Task: estimate the ωB97M-V//r²SCAN+rVV10 result for (dimethylamino)dimethyl(3,3,3-trifluoropropyl)silane adsorbed on OH-terminated amorphous SiO2 (4.1 OH nm⁻²) (1.45 nm² cell) (remark: not checked against measurements; one patch of a glass that a learned potential made; the slab has a lower form).
Answer: molecular adsorption energy (negative if bound) -1.11 eV